amorphous Al₂O₃ film surface with an areal OH density of 7.2/nm², reaction Mo(CO)6 → Mo(CO)5* + CO at a full inhibitor layer of 1-octanethiol (bound by OctSH + OH* → C8H17S* + H2O; 4.5 per nm²), less one molecule per cell,, 1.11 nm² cell; rev-vdW-DF2//r2SCAN+rVV10 (remark: not checked against measurements; from a constrained structure, not a true saddle; one patch of a glass that a learned potential made; the slab has a lower form); transition-state energy (relative to the separated reactants): 3.88 eV; activation barrier (from the adsorbed state): 4.28 eV
NH₂/NH-terminated amorphous Si₃N₄ (4.3 NH₂/nm², 4.3 NH/nm²), reaction Mo(NMe2)4 → MoC8H24N4* (in which the surface's N-Si bond parts; Mo(NMe2)4 = tetrakis(dimethylamido)molybdenum), 1.16 nm² cell; rev-vdW-DF2//r2SCAN+rVV10 (remark: r2SCAN+rVV10 missed its lab check on barriers; a structure isn't fully relaxed; its edge-sharing tetrahedra may be unusually reactive; one patch of a glass that a learned potential made; the slab has a lower form); transition-state energy (relative to the separated reactants): 0.81 eV
amorphous SiO2 with 4.1 OH per nm², reaction O-[C3H9Si]* + AlMe2(OiPr) → O-AlMe(OiPr)* + [C3H9Si]Me (AlMe2(OiPr) = isopropoxodimethylaluminium) at a full inhibitor layer of (dimethylamino)trimethylsilane (bound by SiMe3(NMe2) + H* → SiC3H9* + C2H7N; 2.8 per nm²), 1.45 nm² cell; rev-vdW-DF2//r2SCAN+rVV10 (remark: not checked against measurements; one patch of a glass that a learned potential made; the slab has a lower form); transition-state energy (relative to the separated reactants): 1.07 eV; activation barrier (from the adsorbed state): 1.59 eV; reaction energy (from the separated reactants to the adsorbed products): -0.94 eV; reaction energy (from the separated reactants to the separated products): -0.51 eV
amorphous HfO₂ film surface with an areal OH density of 6.7/nm², reaction O-[C4H12NSi]* + HfCp2Cl2 → O-Hf(C5H5)2Cl* + [C4H12NSi]Cl (HfCp2Cl2 = dichlorobis(cyclopentadienyl)hafnium) at a full inhibitor layer of bis(dimethylamino)dimethylsilane (bound by SiMe2(NMe2)2 + H* → SiC4H12N* + C2H7N; 1.7 per nm²), 1.19 nm² cell; rev-vdW-DF2//r2SCAN+rVV10 (remark: not checked against measurements; from a constrained structure, not a true saddle; one patch of a glass that a learned potential made); transition-state energy (relative to the separated reactants): 3.12 eV; activation barrier (from the adsorbed state): 3.73 eV
bare ruthenium(0001), reaction Hf(MeCp)2Me(OMe) → C14H19HfO* + H* (by C-H scission; Hf(MeCp)2Me(OMe) = methoxo(methyl)bis(methylcyclopentadienyl)hafnium) at a full inhibitor layer of (dimethylamino)trimethylsilane (bound by SiMe3(NMe2) → SiC5H14N* + ½ H2; 1.9 per nm²), 1.57 nm² cell; r2SCAN+rVV10 (remark: not checked against measurements; an unconfirmed saddle; the inhibitors move aside, over an unknown barrier); transition-state energy (relative to the separated reactants): -0.01 eV; activation barrier (from the adsorbed state): 0.67 eV; shift of the transition-state energy by the inhibitor (inhibited less uninhibited surface, each at its best site): 2.31 eV
bare tungsten(110), reaction Hf(MeCp)2Me(OMe) → C14H19HfO* + H* (by C-H scission; Hf(MeCp)2Me(OMe) = methoxo(methyl)bis(methylcyclopentadienyl)hafnium) at a full inhibitor layer of butanal (bound by butanal → C4H7O* + ½ H2; 4.0 per nm²), 1.48 nm² cell; r2SCAN+rVV10 (remark: not checked against measurements); transition-state energy (relative to the separated reactants): 1.22 eV; activation barrier (from the adsorbed state): 1.99 eV; shift of the transition-state energy by the inhibitor (inhibited less uninhibited surface, each at its best site): 4.16 eV
amorphous TiO₂ film surface with an areal OH density of 4.1/nm², reaction O-H* + HfCl4 → O-HfCl3* + HCl at a full inhibitor layer of acetylacetone (enol) (bound by Hacac + OH* → C5H7O2* + H2O; 2.0 per nm²), 1.46 nm² cell; optB88-vdW//r2SCAN+rVV10 (remark: not checked against measurements; one patch of a glass that a learned potential made); transition-state energy (relative to the separated reactants): -1.21 eV; activation barrier (from the adsorbed state): 0.71 eV; shift of the transition-state energy by the inhibitor (inhibited less uninhibited surface, each at its best site): 0.17 eV; reaction energy (from the separated reactants to the adsorbed products): -1.54 eV; reaction energy (from the separated reactants to the separated products): -1.05 eV
bare molybdenum(110), reaction HfCl4 → HfCl4* (between the inhibitors) at a full inhibitor layer of (dimethylamino)trimethylsilane (bound by SiMe3(NMe2) → SiC5H14N* + ½ H2; 2.0 per nm²), 1.54 nm² cell; optB88-vdW//r2SCAN+rVV10 (remark: not checked against measurements; the inhibitors move aside, over an unknown barrier; the top may be a constrained point on the way into the layer); transition-state energy (relative to the separated reactants): -0.29 eV; activation barrier (from the adsorbed state): 0.26 eV
OSG network (SiCOH) of composition Si₃₀C₁₀O₅₅H₃₀ with a third as many CH3 groups as silicon atoms, reaction Si-O + H2 → Si-H + H-O of one molecule with one Si-O bond, mean over 3 typical bonds; r2SCAN on r2SCAN+rVV10 geometries (remark: barely checked against measurements; the glass is a bond-switching model; probably about 0.2 eV too low, to judge by coupled cluster on molecules); transition-state energy (relative to the free gas and the empty glass): 2.73 eV; activation barrier (from the molecule's lowest state beside the bond): 2.75 eV
Cu2O(100) with 5.6 bridging OH per nm² (a model of copper's native oxide), reaction O-H* + Hf(NMe2)4 → O-Hf(NMe2)3* + HNMe2 (Hf(NMe2)4 = tetrakis(dimethylamido)hafnium) at a full inhibitor layer of bis(dimethylamino)dimethylsilane (bound by SiMe2(NMe2)2 + H* → SiC4H12N* + C2H7N; 1.4 per nm²), less one molecule per cell,, 1.43 nm² cell; optB88-vdW//r2SCAN+rVV10 (remark: not checked against measurements; an unconfirmed saddle); transition-state energy (relative to the separated reactants): -1.49 eV; activation barrier (from the adsorbed state): 0.11 eV
bare TiN(100) surface, reaction [C4H9S]* + Ru(EtCp)2 → EtCp* + [C4H9S]Ru(EtCp) (Ru(EtCp)2 = bis(ethylcyclopentadienyl)ruthenium) at a full inhibitor layer of butanethiol (bound by BuSH → C4H9S* + ½ H2; 5.6 per nm²), 1.78 nm² cell; r2SCAN+rVV10 (remark: not checked against measurements; from a constrained structure, not a true saddle; the reference layer relaxed to a lower form); transition-state energy (relative to the separated reactants): 7.24 eV
amorphous Ta₂O₅ film surface with an areal OH density of 4.7/nm², reaction [C4H12NSi]* + Ru(tmm)(CO)3 → [C4H12NSi]Ru(tmm)(CO)2* + CO (Ru(tmm)(CO)3 = tricarbonyl(trimethylenemethane)ruthenium) at a full inhibitor layer of bis(dimethylamino)dimethylsilane (bound by SiMe2(NMe2)2 + H* → SiC4H12N* + C2H7N; 3.1 per nm²), less one molecule per cell,, 1.27 nm² cell; r2SCAN+rVV10 (remark: not checked against measurements; an unconfirmed saddle; one patch of a glass that a learned potential made; the slab has a lower form); transition-state energy (relative to the separated reactants): 1.43 eV; activation barrier (from the adsorbed state): 1.96 eV
hexagonal La₂O₃(0001) surface with a hydroxyl density of 10.0 OH/nm², reaction OH* + aniline → NHPh* + H2O, 1.20 nm² cell; ωB97M-V//r2SCAN+rVV10 (remark: r2SCAN+rVV10 missed its lab check on barriers; the slab has a lower form; the surface has many forms, and lower ones may exist); transition-state energy (relative to the separated reactants): -0.62 eV